[r2SCAN + spin-orbit coupling] cubic Ta6Ca4O19 [I23], conduction-band electrons: Seebeck coefficient at 300 K (doping 1e+18 per cm³) = -442 μV/K, Seebeck coefficient at 300 K (doping 1e+19 per cm³) = -249 μV/K, Seebeck coefficient at 300 K (doping 1e+20 per cm³) = -90 μV/K, Seebeck coefficient at 300 K (doping 1e+21 per cm³) = -23 μV/K
[r2SCAN+rVV10] rhombohedral DyTlS2 [R-3m]: mean phonon frequency (Tl) = 44 cm-1, mean phonon frequency (Dy) = 107 cm-1, mean phonon frequency (S) = 217 cm-1
[r2SCAN] tetragonal Al2BeSiN4 [I-42m] (remark: signs depend on the cell's orientation): piezoelectric stress coefficient (e14) = -0.21 C/m², piezoelectric stress coefficient (e36) = -0.17 C/m²
[r2SCAN + spin-orbit coupling] trigonal Be2CaP2 [P-3m1] (remark: The undoped crystal's own electrons and holes change the coefficient by 10 μV/K or more up to 10¹⁸ per cm³ at 900 K, and the second set's often at heavier doping and lower temperature too. Those values hang on the gap, and on giving electrons and holes the same relaxation time. r2SCAN usually makes a gap too narrow. HSE06 gives these bands a gap of 1.36 eV): undoped carriers of each sign (600 K) = 6.9e+15 per cm³, undoped carriers of each sign (900 K) = 3.2e+17 per cm³
[r2SCAN] cubic OsCa2H6 [Fm-3m]: rms displacement along one axis at 298 K (Ca) = 0.086 Å, rms displacement along one axis at 298 K (Os) = 0.067 Å, rms displacement along one axis at 298 K (H) = 0.155 Å
[HSE06] BiSnBS4 [P21]: electronic permittivity = 7.36, refractive index = 2.71, birefringence = 0.425, reflectance below the gap = 0.213, electronic polarisability = 26.4 Å³ per formula unit
[r2SCAN + spin-orbit coupling] tetragonal AlZn2AgSe4 [I-42m], conduction-band electrons: Seebeck coefficient at 900 K (doping 1e+18 per cm³) = -394 μV/K, Seebeck coefficient at 900 K (doping 1e+19 per cm³) = -206 μV/K, Seebeck coefficient at 900 K (doping 1e+20 per cm³) = -73 μV/K
[r2SCAN] orthorhombic Zn2PN3 [Cmc2_1] (remark: signs depend on the cell's orientation): electrons' part of the Pockels coefficient (r42) = 0.63 pm/V, electrons' part of the Pockels coefficient (r23) = 0.64 pm/V, electrons' part of the Pockels coefficient (r51) = 0.46 pm/V, electrons' part of the Pockels coefficient (r13) = 0.47 pm/V, electrons' part of the Pockels coefficient (r33) = -0.43 pm/V
[HSE06 + spin-orbit coupling] monoclinic Nb2P4O15 [P2_1], conduction-band electrons (remark: The electrons are so heavy that they may hop rather than move in bands, which the calculation assumes): Seebeck coefficient at 900 K (doping 1e+18 per cm³) = -731 μV/K, Seebeck coefficient at 900 K (doping 1e+19 per cm³) = -533 μV/K, Seebeck coefficient at 900 K (doping 1e+20 per cm³) = -334 μV/K, Seebeck coefficient at 900 K (doping 1e+21 per cm³) = -129 μV/K
[r2SCAN] monoclinic PbGe4O9 (lead tetragermanate) [C2]: refractive indices for light polarised (at θ = 39° from z and φ = 180° from x) = 1.871, refractive indices for light polarised (along b) = 1.940, refractive indices for light polarised (at θ = 51° from z and φ = 0° from x) = 1.949; vs experiment: PbGe4O9 (otjisumeite): refractive index 1.92 (single crystal, at 589 nm, least principal value)
[r2SCAN] Gd2Zn(SO4)2(TeO3)2 [P-1]: rms displacement along one axis at 298 K (Gd) = 0.082 Å, rms displacement along one axis at 298 K (Zn) = 0.093 Å, rms displacement along one axis at 298 K (Te) = 0.085 Å, rms displacement along one axis at 298 K (S) = 0.087 Å, rms displacement along one axis at 298 K (O) = 0.111 Å
[r2SCAN] tetragonal TiMgCu2S4 [I-42m]: static dielectric constant = 11.6
[HSE06 + spin-orbit coupling] tetragonal ZnCd2Hg2Te5 [I-4m2], conduction-band electrons: Seebeck coefficient at 600 K (doping 1e+18 per cm³) = -240 μV/K, Seebeck coefficient at 600 K (doping 1e+19 per cm³) = -95 μV/K
[r2SCAN] hexagonal Ni3MgB2 [P6_422] (remark: without LO-TO splitting): highest zone-center phonon frequency = 702 cm-1
[r2SCAN+rVV10] orthorhombic NbCuCs2Se4 [Fddd]: vibrational free energy (50 K) = 22 meV/atom, vibrational free energy (100 K) = 14 meV/atom, vibrational free energy (200 K) = -15 meV/atom, vibrational free energy (298 K) = -56 meV/atom, vibrational free energy (600 K) = -223 meV/atom, vibrational free energy (1000 K) = -505 meV/atom
[PBEsol + spin-orbit coupling] hexagonal PtMg2Si [P6_3/mmc]: resistivity rise at 300 K = 0.37 % per K, resistivity at 77 K = 2.2 μΩ cm, resistivity of 8nm wire along best of three axes at 300 K = 22 μΩ cm, current weighted mean free path at 300 K = 14 nm, Drude lifetime at 300 K = 18 fs, electronic thermal conductivity by Wiedemann Franz at 300 K = 49 W/(m K)